Simulation summary

Task: estimate the AM05 result for Ga5AlB2N8 [P3m1].
Answer: calculated minimum direct band gap 2.749 eV

Q: What does LDA give for sodium trichloride [R-3m] (+1% uniaxial strain along [1-100])?
A: The calculated minimum direct band gap is 2.339 eV.

Q: What does HSEsol give for InY4S3 [I4/mmm]?
A: The mean atomic volume is 23 Å3/atom.

Q: What does r2SCAN give for V2Ti2C3 [C2/m] (-1.5% biaxial strain in the (001) plane)?
A: The lattice parameter a is 9.922 Å, the unit cell dimension b is 2.979 Å, the c-axis length is 5.157 Å, the theoretical density is 5.241 g cm⁻³, the average nearest-neighbour interatomic distance is 2.030 Å and the min. C–1NN distance is 1.990 Å.

Q: What does r2SCAN give for ordered Ba1.5Sr0.5GeO3 [P-3m1] (-2% biaxial strain in the (10-10) plane)?
A: The calculated band gap is 2.7 eV.

Task: estimate the PBEsol result for scandium disilicide [Cmcm] (on the lattice of ScGe2).
Answer: density of electronic states g(E) within roughly 0.2 eV on either side of the Fermi level 0.394 states/eV per atom

Task: estimate the rMS-RPBEl result for Fe2TeSeS2 [Pm] (at 8 GPa).
Answer: mean atomic volume 15 Å3/atom

Task: estimate the PBEsol result for SrZnS2O8 [P-3].
Answer: ΘD (elastic) 400.1 K

Task: estimate the PBEsol result for ScCaRaPO6 [F-43m].
Answer: mean atomic volume 12 Å3/atom

Task: estimate the r2SCAN result for Al5TaTi6 [Cmmm].
Answer: mean atomic volume 16 Å3/atom

Task: estimate the PBEsol result for La4Ni3PtO10 [P-1] (-3% biaxial strain in the (001) plane).
Answer: density of electronic states g(E) within roughly 0.4 eV on either side of the Fermi level 0.185 states/eV per atom, spin polarization near the Fermi level -21.06 %, highest spin moment of any atom 1.268 Bohr magnetons, strain energy 22.32 meV atom⁻¹ and ⟨σ∥⟩ (tension positive) -9.139 GPa

Task: estimate the HSE06 result for HfCo2P2 [I4/mmm].
Answer: net magnetic moment μ 0.3 μB/atom